Calculated properties

## diamond cubic Si, C-Ge pair (C_{i}–Ge_{Si}), charge +1, spin 1/2, about Cs symmetry, nucleus: Si with 4 Si at 2.34 to 2.36 Å, 3.28 Å from the atom with the most spin, mean of 2 alike
HSE06 results
remark: sensitive to the k-mesh; rough, as it's sensitive to the k-mesh; the isotropic part lacks core polarization
isotropic ²⁹Si hyperfine coupling a: -26.9 MHz
axial ²⁹Si hyperfine coupling b (A∥ = a + 2b): -5.01 MHz